Computed values

Within linear response in PBEsol, ZrNb2C3 (P-3m1) is found to have a λ of 0.61.